DFT results

DFT-HSE06 gives a substitutional S impurity at the O site in β-Ga2O3 [C2/m, no. 12] (charge +1, spin 1/2, on the O site with 3 Ga at a mean 1.91 Å, about C1 symmetry, nucleus: O with 4 Ga at 1.89 to 2.12 Å, 2.92 Å from the atom with the most spin) (remark: this charge is never the stable one) a spin-up minus spin-down p occupation in the atom's PAW sphere of 0.022 electrons.

DFT-HSE06 gives F on O's site next to Y on Hf's site in HfSiO4 [I41/amd] (charge -1, spin 1/2, about Cs symmetry, nucleus: O with 1 Si at 1.64 Å and 2 Hf at 2.08 to 2.28 Å, 1.64 Å from the atom with the most spin, mean of 2 alike) (remark: this charge is never the stable one) a spin-up minus spin-down p occupation in the atom's PAW sphere of 0.037 electrons.

DFT-HSE06 predicts that the vacancy-Sc pair (Va(Mg)–Sc(Mg)) in MgO (charge 0, spin 1/2, about Cs symmetry, nucleus: O with 5 Mg at 2.00 to 2.06 Å, 3.06 Å from the atom with the most spin, mean of 2 alike) (remark: HSE06, which gave the structure, may spread the hole too far) has a spin-up minus spin-down p occupation in the atom's PAW sphere of 0.028 electrons.

DFT-HSE06 gives the vacancy-Mg pair (Va(N)–Mg(Al)) in AlN (charge +1, spin 1/2, about Cs symmetry, nucleus: N with 4 Al at 1.85 to 1.91 Å, 1.85 Å from the atom with the most spin, mean of 2 alike) a spin-up minus spin-down p occupation in the atom's PAW sphere of 0.021 electrons.

DFT-HSE06 gives the vacancy-La pair (Va(O)–La(Hf)) in ferroelectric orthorhombic HfO2 (charge 0, spin 1/2, on the O site with 3 Hf at a mean 2.10 Å, about C1 symmetry, nucleus: O with 3 Hf at 2.03 to 2.24 Å, 4.01 Å from the atom with the most spin) (remark: the electron may be partly the host's own) a spin-up minus spin-down p occupation in the atom's PAW sphere of 0.007 electrons.

DFT-HSE06 predicts that a substitutional Tc impurity at the Zr site in monoclinic ZrO2 [P21/c, no. 14] (charge -3, spin 1, about C1 symmetry, nucleus: O with 3 Zr at 2.06 to 2.16 Å, 2.96 Å from the atom with the most spin) (remark: this charge is never the stable one; the ground state is unsure) has a spin-up minus spin-down p occupation in the atom's PAW sphere of 0.017 electrons.

DFT-HSE06 gives the H-La pair (H(i)–La(Hf)) in ordered Hf0.5Zr0.5O2 [Pc, no. 7] (polar orthorhombic phase, Hf and Zr in alternate (001) planes, charge +1, spin 1/2, about C1 symmetry, nucleus: O with 1 O at 2.07 Å, 2 Hf at 2.20 to 2.25 Å and 2 Zr at 2.20 to 2.35 Å, 2.07 Å from the atom with the most spin) (remark: a lower, rearranged state exists) a spin-up minus spin-down p occupation in the atom's PAW sphere of 0.350 electrons.